| formula | space group | system | theory | result | lab value |
|---|---|---|---|---|---|
| AlThSi | P-6m2 | - | DFT (r2SCAN) | calculated band gap Eg 0.00 eV | - |
| PdK2I6 | I4/mmm | - | r2SCAN+rVV10 | crystal density 4.69 g/cc; cohesive energy 2.49 eV atom⁻¹ | - |
| TlPbBiF6 | P-6 | - | G0W0 with spin-orbit coupling | calculated band gap Eg 5.55 eV | - |
| Cs2KCeI6 | Fm-3m | - | r2SCAN+U | V/N 53.8 Å³ per atom | - |
| EuCdSi | P-62m | - | DFT (r2SCAN) | V/N 23.4 Å³ per atom | - |
| PtCuLa2O6 | P2_1/c | - | DFT (r2SCAN) | V/N 12.6 Å³ per atom | - |
| CrCuK2F6 | Fm-3m | - | r2SCAN+U | crystal density 3.76 g/cc; decomposition energy (negative if stable) 46 meV per atom | - |
| Zr2CsSe6 | Immm | - | r2SCAN+rVV10 | formation energy -1.38 eV atom⁻¹ | - |
| VTiHf | Imma | - | DFT (r2SCAN) | site magnetic moment (max.) 1.40 μB; saturation magnetization 0.55 T; absolute value of the spin polarization at EF 63 %; energy gain of the FM state over the most stable alternative spin configuration 11 meV per magnetic atom | - |
| PbSnTe2 | Pmc21 | - | r2SCAN+rVV10 | crystal density 7.31 g/cc; decomposition energy (negative if stable) 30 meV per atom; cohesive energy 3.25 eV atom⁻¹ | - |
| Fe2BaO4 | I-4 | - | r2SCAN+U | formation energy -2.10 eV atom⁻¹ | - |
| B2 RhGd | - | - | DFT (r2SCAN) | magnetic moment 3.48 μ_B/atom | RhGd (phase not stated): saturation moment per atom = 3.3 μB (4.2 K) |
| TlMnRhSe3 | R3m | - | DFT (r2SCAN) | formation energy -0.62 eV atom⁻¹ | - |
| Zn2SnGeN4 | I-42m | - | hybrid DFT (HSE06) | calculated band gap Eg 1.76 eV | - |
| Au2RuHf2 | I4/mmm | - | DFT (r2SCAN) | V/N 17.9 Å³ per atom | - |
| AgAuBr4 | Ibam | no spin | r2SCAN+rVV10 | V/N 27.6 Å³ per atom | - |